{"compound": "CaMg5Sn6 intermetallic", "space_group": "C2/m, no. 12", "system": "(010) slab, 14.3 Å film", "method": "rev-vdW-DF2", "remark": "doubtful: it includes the strain energy of another functional's geometry", "surface energy [J/m²]": 0.55}
{"compound": "yttrium palladium antimonide (YPd2Sb)", "system": "(11-20)-oriented slab, about 11 Å thick (on the ordered crystal's own axes), with Ag for the outermost Pd", "method": "SG4", "work function [eV]": 4.15}
{"compound": "HfZrVSe6", "space_group": "R3", "method": "HSE12s", "net moment [μB per atom]": 0.19}
{"compound": "strontium titanium nitride (SrTiN2)", "system": "(100)-oriented slab, about 10 Å thick, with Zr for the outermost Ti", "method": "HISS+SOC", "ionization potential [eV]": 3.59}
{"compound": "Ge2SnF8", "system": "point defect Sn_Ge⁰ in a sheet, 33-atom cell", "method": "r²SCAN", "remark": "doubtful", "ionization potential [eV]": 7.16}
{"compound": "FeCoPt2 intermetallic", "space_group": "Cm, no. 8", "system": "(010) slab, 8.0 Å film", "method": "HSE", "net moment [μB per atom]": 1.57}
{"compound": "lanthanum platinum rhodium germanide (LaPtRhGe2)", "space_group": "P4/nmm, no. 129", "method": "GGA-PBEsol", "energy of formation [eV per atom]": -0.99}
{"compound": "FrLi2P", "space_group": "Pmmn", "method": "PET-MAD-S 1.6 (machine-learned potential)", "bulk modulus [GPa]": 23}
{"compound": "yttrium monosulfide", "system": "(001)-oriented slab, about 11 Å thick, with Gd for the outermost Y", "method": "HSE", "net moment [μB per atom]": 1.79}
{"compound": "In6Ga12As17Te", "space_group": "R3m", "method": "HSE", "calculated widest gap near the Fermi level [eV]": 0.617, "calculated gap between filled and empty levels [eV]": 0.000}
{"compound": "barium copper silicide (BaCuSi)", "space_group": "P213, no. 198", "system": "(001) slab, 6.5 Å film", "method": "GGA-PBEsol", "density of states within about 0.2 eV of the Fermi level [states/eV per atom]": 0.550}
{"compound": "Nb4AgSnC2", "space_group": "P-6m2", "method": "v2-sregTM", "density of states within about 0.4 eV of the Fermi level [states/eV per atom]": 0.542}
{"compound": "zirconium niobium tungsten carbide (Zr2Nb2WC5)", "space_group": "Cm, no. 8", "system": "point defect W_Nb⁰ (site 2 of 2), 30-atom cell", "method": "GGA-PBEsol", "density of states within about 0.4 eV of the Fermi level [states/eV per atom]": 0.316}
{"compound": "dicobalt boride", "space_group": "I4/mcm, no. 140", "method": "GGA-PBEsol", "net moment [μB per atom]": 0.59, "experimental value": "saturation moment per atom 0.507 μB (Al2Cu type, bulk magnetic measurements)"}
{"compound": "Pd2AuCu2 intermetallic", "space_group": "Cmcm, no. 63", "method": "SevenNet-0 (machine-learned potential)", "bulk modulus [GPa]": 150}
{"compound": "Mg3AgCu2", "space_group": "P4/mmm", "system": "(110) surface, 6.6 Å film", "method": "LDA", "remark": "doubtful: it includes the strain energy of another functional's geometry", "surface energy [J/m²]": 1.14}